Relaxed structures from a DFT study of Co on Si's site at the 30° Shockley partial in Si (Fd-3m)

They can include metastable forms and reference structures, such as a clean host or a free molecule. Learned potentials proposed many of the starting structures, and made any amorphous part.

The defect in the dipole's cell (CoSi575, net moment 1 μB), relaxed in r2SCAN:
576
Lattice="20.5541 -18.8822 0.9265 19.5229 18.8822 -0.7957 0 0 15.3992" pbc="T T T"
Si 11.991 9.039 -0.316
Si 25.404 6.656 -0.154
Si 25.373 9.003 -0.174
Si 14.228 9.828 -0.199
Si 27.593 9.764 -0.232
Si 14.249 12.201 -0.177
Si 16.552 3.536 -0.077
Si 16.5 5.894 -0.145
Si 23.19 5.876 -0.108
Si 18.727 6.669 -0.115
Si 18.707 9.027 -0.133
Si 20.933 9.804 -0.127
Si 20.939 12.161 -0.102
Si 23.161 12.941 -0.128
Si 16.496 12.963 -0.114
Si 23.193 15.298 -0.065
Si 21.049 2.743 -0.022
Si 23.273 3.526 -0.03
Si 16.549 15.323 -0.041
Si 18.796 16.109 -0.018
Si 12.377 -0.417 0.141
Si 18.913 -0.394 0.087
Si 14.548 0.388 0.071
Si 21.119 0.389 0.072
Si 12.42 -2.787 0.266
Si 25.76 -2.737 0.259
Si 28.087 -6.649 0.406
Si 10.289 -6.051 0.436
Si 10.283 -3.74 0.436
Si 30.316 -3.422 0.449
Si 30.32 -5.817 0.508
Si 8.06 -6.773 0.571
Si 5.879 -2.785 0.673
Si 32.558 -2.624 0.834
Si 5.951 -0.401 0.848
Si 3.787 0.404 0.938
Si 39.542 -0.405 1.065
Si 37.351 0.406 1.118
Si 4.066 2.76 1.158
Si 6.334 3.528 1.24
Si 32.737 -0.237 1.294
Si 33.224 3.628 1.336
Si 6.379 5.894 1.317
Si 30.983 3.117 1.486
Si 33.161 5.958 1.455
Si 8.627 6.653 1.518
Si 10.874 9.855 1.58
Si 9.184 -0.633 1.717
Si 10.95 2.693 1.68
Si 13.136 5.884 1.682
Si 28.786 6.572 1.687
Si 28.724 8.946 1.666
Si 15.353 9.041 1.738
Si 13.173 3.519 1.764
Si 19.848 5.881 1.818
Si 26.543 5.873 1.754
Si 15.366 6.676 1.762
Si 22.068 6.658 1.812
Si 22.042 9.011 1.793
Si 17.588 9.815 1.787
Si 24.261 9.785 1.758
Si 24.257 12.135 1.777
Si 17.603 12.176 1.813
Si 19.835 12.954 1.83
Si 17.685 2.745 1.87
Si 24.431 2.743 1.899
Si 19.906 3.526 1.88
Si 26.669 3.533 1.877
Si 19.883 15.311 1.9
Si 22.111 16.103 1.883
Si 15.593 -0.403 2.044
Si 22.273 -0.397 1.986
Si 28.816 -0.333 1.988
Si 11.243 0.364 2.037
Si 17.798 0.391 2.009
Si 24.481 0.389 1.955
Si 17.96 -16.108 2.085
Si 20.19 -15.317 2.072
Si 20.244 -12.959 2.142
Si 20.178 -3.532 2.115
Si 15.721 -2.759 2.129
Si 22.396 -2.75 2.124
Si 22.474 -12.177 2.162
Si 15.844 -12.147 2.183
Si 15.827 -9.804 2.219
Si 22.49 -9.815 2.193
Si 18.042 -9.022 2.186
Si 24.723 -9.034 2.243
Si 18.016 -6.671 2.177
Si 24.712 -6.669 2.224
Si 13.567 -5.92 2.24
Si 20.233 -5.887 2.17
Si 13.524 -3.564 2.192
Si 26.908 -3.506 2.227
Si 11.388 -9.092 2.345
Si 26.943 -5.873 2.304
Si 9.169 -2.894 2.326
Si 29.131 -2.665 2.309
Si 30.776 0.861 2.302
Si 29.201 -9.844 2.403
Si 11.375 -6.751 2.369
Si 31.445 -6.641 2.465
Si 6.949 -5.979 2.503
Si 6.964 -3.636 2.546
Si 33.684 -5.858 2.657
Si 33.714 -3.478 2.733
Si 7.255 0.359 2.696
Si 35.996 -2.755 2.814
Si 2.713 -0.409 2.856
Si 0.522 0.4 2.907
Si 36.256 -0.4 3.03
Si 34.092 0.428 3.125
Si 7.479 2.702 3.148
Si 34.174 2.796 3.285
Si 31.964 6.592 3.392
Co 30.082 3.111 3.498
Si 9.748 3.434 3.536
Si 29.862 5.423 3.495
Si 9.754 5.827 3.477
Si 11.991 9.04 3.533
Si 11.988 6.656 3.579
Si 14.225 9.835 3.647
Si 27.6 9.765 3.581
Si 14.319 2.736 3.731
Si 16.495 5.889 3.703
Si 23.197 5.875 3.732
Si 25.414 6.65 3.682
Si 18.723 6.667 3.733
Si 18.706 9.025 3.713
Si 25.379 9 3.667
Si 20.932 9.804 3.718
Si 14.241 12.21 3.666
Si 20.944 12.162 3.743
Si 23.169 12.943 3.716
Si 16.489 12.967 3.738
Si 21.041 2.739 3.81
Si 27.872 2.781 3.814
Si 16.545 3.529 3.772
Si 23.257 3.521 3.791
Si 16.536 15.327 3.812
Si 23.214 15.301 3.778
Si 18.78 16.11 3.836
Si 18.95 -0.4 3.925
Si 25.496 -0.409 3.933
Si 21.156 0.385 3.908
Si 27.651 0.415 3.877
Si 21.275 -16.114 3.989
Si 16.871 -15.301 4.035
Si 23.519 -15.323 4.016
Si 19.048 -2.756 4.03
Si 12.224 -0.434 4.046
Si 14.436 0.385 3.95
Si 23.579 -12.962 4.091
Si 16.919 -12.948 4.099
Si 19.141 -12.168 4.076
Si 19.147 -9.813 4.108
Si 21.371 -9.032 4.115
Si 14.677 -6.717 4.15
Si 21.349 -6.676 4.103
Si 16.888 -5.911 4.102
Si 23.574 -5.897 4.134
Si 16.839 -3.553 4.052
Si 23.522 -3.542 4.072
Si 12.412 -2.782 4.121
Si 25.741 -2.748 4.116
Si 25.821 -12.186 4.159
Si 12.475 -9.928 4.228
Si 25.845 -9.817 4.182
Si 14.684 -9.079 4.154
Si 28.084 -9.032 4.3
Si 28.09 -6.65 4.255
Si 10.245 -5.933 4.287
Si 10.224 -3.569 4.296
Si 30.333 -3.432 4.291
Si 8.055 -6.762 4.405
Si 30.325 -5.824 4.353
Si 5.92 -2.805 4.511
Si 6.131 -0.44 4.634
Si 32.593 -2.665 4.657
Si 3.923 0.387 4.741
Si 30.823 0.791 4.761
Si 39.478 -0.403 4.948
Si 32.887 -0.301 5.002
Si 37.282 0.405 5.011
Si 4.085 2.752 4.996
Si 6.348 3.518 5.074
Si 33.073 3.647 5.215
Si 6.388 5.888 5.158
Si 33.133 5.971 5.307
Si 28.768 6.538 5.385
Si 8.633 6.65 5.363
Si 10.874 9.853 5.43
Si 10.924 2.679 5.544
Si 30.821 3.015 5.531
Si 13.127 5.874 5.535
Si 28.717 8.919 5.452
Si 13.159 3.504 5.618
Si 26.577 3.521 5.644
Si 26.526 5.868 5.603
Si 15.359 6.671 5.61
Si 15.351 9.037 5.582
Si 22.041 9.01 5.638
Si 17.587 9.811 5.633
Si 24.26 9.783 5.598
Si 24.252 12.132 5.627
Si 28.944 -0.331 5.713
Si 17.687 2.747 5.713
Si 24.366 2.734 5.722
Si 19.907 3.527 5.721
Si 19.848 5.881 5.663
Si 22.068 6.657 5.651
Si 17.606 12.171 5.656
Si 19.838 12.952 5.674
Si 19.889 15.31 5.739
Si 22.12 16.103 5.72
Si 15.627 -0.405 5.848
Si 17.823 0.392 5.829
Si 17.945 -16.109 5.94
Si 20.178 -15.316 5.925
Si 22.234 -0.406 5.868
Si 24.428 0.384 5.852
Si 20.237 -12.958 5.995
Si 15.827 -12.151 6.038
Si 22.469 -12.172 6.015
Si 22.489 -9.812 6.044
Si 18.035 -9.026 6.037
Si 18.01 -6.675 6.03
Si 20.227 -5.893 6.021
Si 13.529 -3.571 6.036
Si 20.17 -3.539 5.968
Si 15.725 -2.761 5.968
Si 22.385 -2.757 5.977
Si 11.088 0.344 5.985
Si 15.819 -9.807 6.071
Si 24.723 -9.03 6.095
Si 24.716 -6.665 6.074
Si 13.568 -5.928 6.077
Si 26.92 -3.497 6.074
Si 29.157 -2.663 6.143
Si 11.382 -9.112 6.151
Si 11.376 -6.767 6.16
Si 26.951 -5.868 6.152
Si 29.202 -9.847 6.251
Si 31.441 -6.644 6.318
Si 6.942 -5.982 6.346
Si 9.143 -2.884 6.301
Si 6.945 -3.641 6.421
Si 33.681 -5.868 6.51
Si 33.715 -3.492 6.589
Si 7.09 0.388 6.648
Si 35.983 -2.752 6.672
Si 2.772 -0.409 6.651
Si 0.578 0.398 6.713
Si 36.123 -0.386 6.916
Si 9.14 -0.63 6.956
Si 33.908 0.439 7.022
Si 7.451 2.72 7.017
Si 34.115 2.793 7.134
Si 9.748 5.832 7.33
Si 32.02 6.715 7.265
Si 9.735 3.442 7.391
Si 29.807 5.938 7.398
Si 11.985 6.655 7.43
Si 11.992 9.038 7.382
Si 27.592 9.754 7.389
Si 29.796 3.598 7.52
Si 25.395 6.656 7.522
Si 25.371 9.002 7.512
Si 14.229 9.826 7.495
Si 14.251 12.197 7.512
Si 14.332 2.737 7.576
Si 27.625 2.767 7.608
Si 16.552 3.537 7.618
Si 23.238 3.525 7.636
Si 16.498 5.896 7.551
Si 23.181 5.876 7.579
Si 18.726 6.67 7.58
Si 18.706 9.027 7.563
Si 20.932 9.804 7.566
Si 20.938 12.161 7.593
Si 23.16 12.941 7.565
Si 16.497 12.961 7.582
Si 23.192 15.298 7.63
Si 27.823 0.425 7.662
Si 21.025 2.74 7.661
Si 16.552 15.32 7.652
Si 18.797 16.108 7.679
Si 21.288 -16.115 7.827
Si 12.377 -0.418 7.838
Si 18.907 -0.397 7.788
Si 25.618 -0.395 7.753
Si 14.548 0.388 7.768
Si 21.111 0.387 7.772
Si 16.834 -15.31 7.871
Si 23.53 -15.326 7.854
Si 23.584 -12.965 7.933
Si 19.131 -12.174 7.927
Si 16.837 -3.539 7.904
Si 23.527 -3.536 7.919
Si 19.044 -2.751 7.881
Si 16.905 -12.957 7.951
Si 25.826 -12.194 8.003
Si 19.143 -9.817 7.957
Si 25.846 -9.823 8.029
Si 14.704 -9.036 8.008
Si 21.368 -9.033 7.965
Si 14.679 -6.687 8.003
Si 21.352 -6.675 7.952
Si 16.89 -5.893 7.954
Si 23.578 -5.893 7.982
Si 12.419 -2.789 7.96
Si 25.751 -2.744 7.962
Si 12.49 -9.824 8.085
Si 28.084 -9.037 8.149
Si 28.087 -6.654 8.106
Si 10.289 -6.056 8.121
Si 10.283 -3.744 8.127
Si 30.325 -3.432 8.148
Si 8.06 -6.781 8.229
Si 30.32 -5.825 8.206
Si 5.878 -2.785 8.364
Si 32.594 -2.704 8.529
Si 5.95 -0.402 8.544
Si 3.785 0.404 8.635
Si 39.538 -0.405 8.756
Si 37.344 0.401 8.803
Si 4.068 2.759 8.853
Si 6.336 3.526 8.938
Si 32.81 -0.365 8.975
Si 6.38 5.893 9.016
Si 33.114 3.62 9.117
Si 33.134 5.956 9.167
Si 8.628 6.65 9.217
Si 28.687 6.739 9.317
Si 28.682 9.066 9.333
Si 10.875 9.848 9.28
Si 9.184 -0.635 9.412
Si 10.952 2.692 9.38
Si 30.921 2.87 9.4
Si 13.137 5.884 9.382
Si 15.353 9.045 9.438
Si 24.26 9.79 9.447
Si 13.177 3.519 9.465
Si 26.528 3.548 9.531
Si 19.845 5.883 9.515
Si 26.499 5.9 9.451
Si 15.367 6.679 9.462
Si 22.064 6.661 9.504
Si 22.041 9.013 9.488
Si 17.59 9.814 9.486
Si 24.257 12.138 9.471
Si 17.603 12.174 9.512
Si 19.836 12.952 9.529
Si 17.682 2.749 9.568
Si 24.336 2.746 9.578
Si 19.901 3.528 9.576
Si 19.884 15.309 9.598
Si 22.112 16.1 9.581
Si 15.594 -0.398 9.744
Si 22.265 -0.4 9.689
Si 28.816 -0.377 9.659
Si 11.243 0.363 9.734
Si 17.798 0.395 9.71
Si 24.467 0.393 9.659
Si 17.949 -16.113 9.768
Si 20.182 -15.319 9.759
Si 20.241 -12.962 9.839
Si 20.174 -3.535 9.815
Si 15.723 -2.753 9.827
Si 22.391 -2.752 9.823
Si 15.823 -12.154 9.893
Si 22.472 -12.18 9.861
Si 15.822 -9.806 9.921
Si 22.487 -9.82 9.892
Si 18.038 -9.025 9.886
Si 24.719 -9.04 9.942
Si 18.014 -6.672 9.876
Si 24.707 -6.678 9.923
Si 13.569 -5.907 9.937
Si 20.231 -5.889 9.869
Si 13.525 -3.554 9.889
Si 26.897 -3.525 9.926
Si 11.386 -9.065 10.039
Si 26.937 -5.888 10.004
Si 9.17 -2.897 10.02
Si 29.12 -2.701 10.007
Si 30.881 0.605 9.969
Si 29.201 -9.848 10.102
Si 11.374 -6.729 10.064
Si 31.447 -6.65 10.164
Si 6.951 -5.985 10.178
Si 6.964 -3.641 10.233
Si 33.696 -5.894 10.36
Si 33.741 -3.531 10.435
Si 7.254 0.355 10.394
Si 36.01 -2.768 10.514
Si 2.711 -0.412 10.553
Si 0.519 0.397 10.602
Si 36.285 -0.414 10.73
Si 34.123 0.39 10.819
Si 7.478 2.699 10.848
Si 34.214 2.77 10.978
Si 32.03 6.725 11.11
Si 9.749 3.431 11.236
Si 29.788 3.729 11.247
Si 9.754 5.826 11.177
Si 29.791 6.035 11.236
Si 11.991 9.039 11.235
Si 11.988 6.655 11.28
Si 27.575 9.823 11.282
Si 14.323 2.74 11.433
Si 27.654 2.772 11.442
Si 16.496 5.892 11.405
Si 23.18 5.884 11.433
Si 18.726 6.668 11.435
Si 25.389 6.675 11.383
Si 18.708 9.026 11.414
Si 25.367 9.024 11.369
Si 14.227 9.83 11.355
Si 20.936 9.803 11.419
Si 14.245 12.203 11.381
Si 20.947 12.161 11.443
Si 23.173 12.941 11.416
Si 16.492 12.961 11.441
Si 21.024 2.745 11.516
Si 16.551 3.533 11.476
Si 23.23 3.531 11.499
Si 16.542 15.32 11.518
Si 23.216 15.299 11.477
Si 18.785 16.106 11.539
Si 18.953 -0.393 11.626
Si 25.521 -0.396 11.628
Si 21.157 0.391 11.611
Si 27.693 0.406 11.56
Si 21.28 -16.118 11.674
Si 16.895 -15.308 11.725
Si 23.522 -15.325 11.709
Si 19.054 -2.747 11.73
Si 12.224 -0.429 11.746
Si 14.437 0.388 11.651
Si 16.925 -12.953 11.796
Si 23.58 -12.965 11.788
Si 19.143 -12.169 11.774
Si 19.149 -9.813 11.807
Si 21.372 -9.031 11.814
Si 21.35 -6.675 11.802
Si 16.903 -5.89 11.802
Si 23.575 -5.896 11.833
Si 16.847 -3.537 11.752
Si 23.522 -3.539 11.77
Si 12.414 -2.776 11.82
Si 25.741 -2.743 11.813
Si 25.821 -12.188 11.857
Si 12.51 -9.828 11.934
Si 25.845 -9.819 11.881
Si 14.715 -9.026 11.856
Si 14.693 -6.678 11.85
Si 28.084 -9.036 12
Si 28.091 -6.656 11.954
Si 10.244 -5.919 11.987
Si 10.224 -3.559 11.996
Si 30.339 -3.443 11.992
Si 8.042 -6.721 12.104
Si 30.328 -5.832 12.052
Si 5.925 -2.817 12.21
Si 6.131 -0.448 12.333
Si 32.624 -2.721 12.354
Si 3.923 0.382 12.44
Si 30.931 0.607 12.42
Si 32.987 -0.393 12.721
Si 39.488 -0.408 12.652
Si 37.295 0.399 12.715
Si 4.083 2.749 12.694
Si 6.346 3.516 12.772
Si 33.151 3.628 12.913
Si 6.387 5.886 12.857
Si 30.958 2.866 13.03
Si 33.15 5.962 13.004
Si 8.632 6.649 13.063
Si 10.874 9.853 13.132
Si 10.924 2.679 13.246
Si 13.127 5.874 13.236
Si 28.69 6.746 13.185
Si 28.686 9.071 13.196
Si 13.16 3.504 13.319
Si 26.503 5.901 13.302
Si 15.361 6.67 13.314
Si 15.353 9.036 13.289
Si 22.042 9.012 13.344
Si 17.59 9.81 13.336
Si 24.259 9.789 13.31
Si 24.252 12.137 13.334
Si 28.985 -0.35 13.412
Si 24.352 2.749 13.43
Si 17.694 2.75 13.422
Si 19.915 3.53 13.437
Si 26.55 3.549 13.369
Si 19.85 5.884 13.369
Si 22.07 6.659 13.363
Si 17.608 12.17 13.361
Si 19.841 12.951 13.377
Si 19.892 15.309 13.443
Si 22.123 16.101 13.422
Si 15.63 -0.398 13.549
Si 17.826 0.396 13.531
Si 17.984 -16.116 13.623
Si 20.204 -15.317 13.616
Si 22.248 -0.398 13.567
Si 24.445 0.396 13.55
Si 20.245 -12.959 13.691
Si 22.473 -12.172 13.713
Si 15.837 -12.148 13.733
Si 22.49 -9.812 13.743
Si 18.043 -9.021 13.737
Si 18.015 -6.669 13.73
Si 20.232 -5.887 13.721
Si 13.533 -3.556 13.738
Si 20.175 -3.533 13.668
Si 15.73 -2.752 13.67
Si 22.391 -2.751 13.677
Si 11.087 0.345 13.687
Si 15.828 -9.801 13.77
Si 24.723 -9.031 13.794
Si 24.715 -6.667 13.773
Si 13.576 -5.908 13.78
Si 26.948 -5.874 13.849
Si 26.914 -3.506 13.769
Si 29.147 -2.682 13.838
Si 11.39 -9.068 13.866
Si 11.38 -6.733 13.867
Si 29.202 -9.848 13.952
Si 31.442 -6.643 14.022
Si 9.143 -2.884 14.005
Si 6.944 -5.984 14.069
Si 6.946 -3.642 14.131
Si 33.68 -5.866 14.228
Si 33.71 -3.486 14.317
Si 7.089 0.385 14.348
Si 35.985 -2.754 14.376
Si 2.774 -0.41 14.354
Si 0.581 0.397 14.418
Si 36.145 -0.392 14.634
Si 9.14 -0.63 14.66
Si 33.937 0.438 14.737
Si 7.448 2.718 14.717
Si 34.226 2.788 14.785
Si 29.846 3.598 14.963
Si 9.746 5.832 15.031
Si 32.039 6.717 14.951
Si 9.732 3.442 15.092
Si 29.827 5.939 15.053
Si 11.984 6.656 15.131
Si 14.332 2.737 15.278
Si 27.685 2.778 15.285
Si 25.644 -0.387 15.446
Si 27.858 0.434 15.356
Si 21.291 -16.116 15.531
Si 16.91 -15.308 15.56
Si 23.532 -15.326 15.556
Si 16.926 -12.953 15.641
Si 23.585 -12.965 15.633
Si 19.145 -12.168 15.624
Si 16.84 -3.536 15.604
Si 23.534 -3.529 15.618
Si 19.048 -2.748 15.581
Si 25.827 -12.192 15.702
Si 19.151 -9.811 15.657
Si 25.847 -9.821 15.729
Si 14.711 -9.031 15.705
Si 21.375 -9.028 15.665
Si 14.683 -6.683 15.703
Si 21.357 -6.67 15.652
Si 16.893 -5.89 15.654
Si 23.583 -5.887 15.682
Si 12.499 -9.821 15.784
Si 28.085 -9.033 15.849
